When a thin film exposing the (001) face of As2HfNi (slab thickness of about 13 Å, indexed in the ordered cell, As atoms nearest the surface replaced with Sb) is calculated with LDA, the work function φ is 4.54 eV.